* Sc₅Si₃ (P6₃/mcm, no. 193), Pb at the Si position (Pb_Si), 1-in-12 replacement: r2SCAN+rVV10+SOC (remark: doubtful: it includes the strain energy of another functional's geometry) substitution energy 0.8 eV
* SrGaP (Pnma, no. 62), Te at the P position (Te_P), 1-in-8 replacement: r2SCAN (remark: doubtful) substitution energy 0.3 eV
* magnesium aluminum oxide spinel (Fd-3m, no. 227), Zn at the Al position (Zn_Al), 1-in-16 replacement: PBEsol substitution energy 6.1 eV
* MoSi2-type Ti₂Pd (I4/mmm, no. 139), As at the Pd position (As_Pd), 1-in-9 replacement: r2SCAN+D3(BJ)-ATM substitution energy -0.5 eV
* HfNb₃V₂N₆ (P3m1, no. 156), Zr at the Hf position (Zr_Hf), 1-in-4 replacement: PET-OMAD-S (machine-learned potential) substitution energy -0.1 eV
* ilmenite-type zinc metagermanate (R-3, no. 148), Cr at the Zn position (Cr_Zn), 1-in-8 replacement: r2SCAN+rVV10 substitution energy 0.4 eV
* Sc₅Hf₃N₈ (R-3m, no. 166), F at the N position (F_N) (next to 2 Hf and 4 Sc), 1-in-16 replacement: r2SCAN+D3(BJ)-ATM (remark: doubtful: it includes the strain energy of another functional's geometry) substitution energy 0.4 eV
* HfZr3N4 (P4/mmm), F substituting for N (next to 6 Zr), 1 in 16: PBEsol substitution energy 0.7 eV
* BaPbZr₂O₆ (Cm, no. 8), H at the O position (H_O) (site 4 of 4), 1-in-18 replacement: r2SCAN+rVV10 substitution energy 5.6 eV
* Mg₃Co₄Si₄ (I-43m, no. 217), Cd at the Mg position (Cd_Mg), 1-in-12 replacement: MACE-MPA-0 (machine-learned potential) substitution energy 0.7 eV
* Cd3ZnO4 (Pmn21), Hg substituting for Zn, 1 in 4: PET-OMat-S (machine-learned potential) substitution energy 2.6 eV
* chalcopyrite AgAlSe2 (I-42d), Pd substituting for Ag, 1 in 10: HSE06 substitution energy 0.5 eV
* MgLaPt (P4/nmm, no. 129), Ag at the Mg position (Ag_Mg), 1-in-8 replacement: r2SCAN substitution energy 0.1 eV
* pyrite iridium dioxide, Cd at the Ir position (Cd_Ir), 1-in-16 replacement: PBEsol substitution energy 0.3 eV
* Ca₃Pd₄Al₄ (I-42m, no. 121), Pt at the Pd position (Pt_Pd), 1-in-12 replacement: MACE-MPA-0 (machine-learned potential) substitution energy -0.6 eV
* metacinnabar (mercuric sulfide), Co at the Hg position (Co_Hg), 1-in-16 replacement: r2SCAN substitution energy -0.5 eV
* CdHg₂STe₂ (Cm, no. 8), Zn at the Cd position (Zn_Cd), 1-in-6 replacement: MACE-MPA-0 (machine-learned potential) substitution energy 0.0 eV
* CuPd₆AuSn₄ (P-3m1, no. 164), Ag at the Au position (Ag_Au), 1-in-4 replacement: PBEsol substitution energy 0.0 eV
* TaWS3Se, N substituting for S (site 1 of 3) in a sheet, 1 in 18: MACE-MPA-0 (machine-learned potential) substitution energy 1.5 eV
* Ta₂VFe₃ (R-3m, no. 166), Mn at the vanadium position (Mn_V), 1-in-4 replacement: PBEsol substitution energy 0.2 eV
* SrPt₃Si₂ (P6₃/mmc, no. 194), Au at the Pt position (Au_Pt) (7-fold site), 1-in-18 replacement: rev-vdW-DF2 (remark: doubtful: it includes the strain energy of another functional's geometry) substitution energy 1.0 eV
* cadmium(II) sulfide (CdS) (Pmmn, no. 59), As at the S position (As_S) (site 1 of 2), 1-in-12 replacement: LDA (remark: doubtful: it includes the strain energy of another functional's geometry) substitution energy 2.4 eV
* rocksalt chromium mononitride (Fm-3m, no. 225), Ir at the Cr position (Ir_Cr), 1-in-16 replacement: SevenNet-0 (machine-learned potential) (remark: not the ground state) substitution energy 4.0 eV
* MgSc₅ (P-6m2, no. 187), Lu at the Sc position (Lu_Sc) (site 1 of 3), 1-in-20 replacement: r2SCAN+rVV10 (remark: doubtful: it includes the strain energy of another functional's geometry) substitution energy 0.1 eV
* BeLa3AlS7 (P63), Sn substituting for Al, 1 in 4: mBEEF (remark: doubtful: it includes the strain energy of another functional's geometry) substitution energy 3.2 eV
* NbW₃ (P4₂/mmc, no. 131), Sn at the Nb position (Sn_Nb), 1-in-8 replacement: r2SCAN substitution energy 1.3 eV
* MgCd₅ZnTe₇ (R3m, no. 160), Se at the Te position (Se_Te) (site 5 of 7), 1-in-21 replacement: vdW-DF-C09 (remark: doubtful: it includes the strain energy of another functional's geometry) substitution energy -0.6 eV
* ZrMo2O8 (C2/m), Sc substituting for Zr, 1 in 4: r2SCAN+rVV10 (remark: doubtful: the cells may differ in a second way, such as a distortion that only some of them made, so their differences needn't come from the stated change) substitution energy 3.3 eV
* L12 CrPd₃, W at the Cr position (W_Cr), 1-in-8 replacement: PET-OMat-S (machine-learned potential) substitution energy -0.2 eV
* alpha-NbPd₃, Cd at the Nb position (Cd_Nb), 1-in-9 replacement: HSE06 substitution energy 0.4 eV
* Al₅BN₃As₃ (P3m1, no. 156), P at the N position (P_N) (site 1 of 3), 1-in-12 replacement: r2SCAN+rVV10 substitution energy 1.2 eV
* CuAl2-type Ta2Ni (I4/mcm), Ge substituting for Ni, 1 in 8: PBEsol substitution energy -0.5 eV